Simulation summary

With HSE06, we obtain for O vacancy with added Se near the amorphous SiO₂/amorphous InGaZnO₄ interface (0.8 Å from interface 1 on the amorphous InGaZnO₄ side) (remark: one site in one model) a spin-only total magnetic moment of the supercell, charge state +2 of 0.00 μ_B, a closest-neighbor bond length of the Se atom, to O, charge state +2 of 1.866 Å and a q_IAO(Se), charge state +2 of 0.26 e.